Compound & Symmetry & Functional & Result \\
\hline
tetragonal La3CuN3 & P4/mmm, tetragonal & r2SCAN+rVV10 & calculated density 7.06 g/cc; energy relative to competing phases 27 meV per atom; cohesive energy 5.80 eV/atom; density of states at the Fermi level 0.19 per eV per atom \\
monoclinic In2Te2S & Cc, monoclinic & r²SCAN & cell volume per atom 34.3 A^3/atom \\